First-principles data

Crystal	Space group	Theory	Compression modulus [GPa]
BaLa2O4	Pnma	r²SCAN	88
Ba₈Pt₃P	R-3m	r²SCAN+rVV10	16
CaTi₂MoN₄	P6₃/mmc	r²SCAN	246
Cu2Ga2TeSe3	C2	r²SCAN	65
NiTi(PO₄)₂	P2₁/c	r²SCAN+U	97
CsTi3O6	Immm	r²SCAN+rVV10	81
ThRu₂P₂	Pnma	r²SCAN	184
PbVO₃(OH)	P-1	r²SCAN+rVV10	22
Cu3Be3AlSiTe8	P-4	r²SCAN+rVV10	61
Ba3Ge2Si2Se	I4cm	r²SCAN	36
Cs₂HfO₃	Pnma	r²SCAN+rVV10	32
UNi2P2	I4/mmm	r²SCAN	134
NiPd₄Pt₈Al	R-3m	r²SCAN	229
Ra2ZnTeO6	P63mc	r²SCAN	105
TiRu3	Pm-3m	r²SCAN	268
CsC₈	P6/mmm	r²SCAN+rVV10	106